Q: What does DFT (PBEsol) give for FeRe (C2/m, #12)?
A: The mean distance between the rhenium site and the 12 closest atoms is 2.600 Å.